film of Ba3SnO(100) (Pm-3m) on Ta2GaC(0001) (P63/mmc), lattice match 2
functional: r2SCAN+rVV10
work of separation: 2.02 J/m²
shortest distance across: 2.78 Å
contact potential: -2.07 eV

film of ZnO(11-20) (P63mc) on BiNbO4(010) (Pnna)
functional: r2SCAN+rVV10
work of separation: 1.07 J/m²
shortest distance across: 2.03 Å
interface dipole: 1.67 eV

film of MoP(0001) (P-6m2) on BaO(100) (Fm-3m)
functional: r2SCAN+rVV10
remark: this method failed a lab check: work of separation
work of separation: 1.45 J/m²

film of Fe3Si(110) (Fm-3m) on Li(110) (Im-3m)
functional: r2SCAN+rVV10
work of separation: 2.06 J/m²
shortest distance across: 2.47 Å
contact potential: 1.52 eV

film of TaIr3(111) (Pm-3m) on PdCoO2(0001) (R-3m)
functional: r2SCAN+rVV10
work of separation: 5.69 J/m²
shortest distance across: 2.72 Å
contact potential: 0.817 eV

film of Ba4As2O(001) (I4/mmm) on AlInN2(010) (Pmc21) [wurtzite (10-10)]
functional: r2SCAN+rVV10
work of separation: 1.96 J/m²
shortest distance across: 2.51 Å
interface dipole: -1.80 eV

P6/mmm YSi2(11-20) on Pbcn W2C(101)
functional: r2SCAN+rVV10
work of separation: 3.54 J/m²
shortest distance across: 2.49 Å
contact potential: -0.490 eV

F-43m InSb(110) on P42/mnm TiO2(110)
functional: r2SCAN+rVV10
work of separation: 0.671 J/m²
shortest distance across: 2.27 Å
interface dipole: -0.574 eV

film of PbSe(110) (Fm-3m) on CaF2(110) (Fm-3m)
functional: r2SCAN+rVV10
work of separation: 0.350 J/m²
shortest distance across: 2.40 Å
interface dipole: 1.01 eV

film of Hf5Te4(100) (I4/m) on BN(0001) (P63/mmc)
functional: r2SCAN+rVV10
remark: this method failed a lab check: work of separation
work of separation: 0.198 J/m²

film of SrNbO3(010) (Pnma) on Ru(0001) (P63/mmc)
functional: r2SCAN+rVV10
work of separation: 2.95 J/m²
shortest distance across: 2.28 Å
contact potential: -3.12 eV

film of AlSb(100) (F-43m) on ScNiSb(100) (F-43m), lattice match 3
functional: r2SCAN+rVV10
work of separation: 2.19 J/m²
shortest distance across: 2.53 Å
interface dipole: 0.970 eV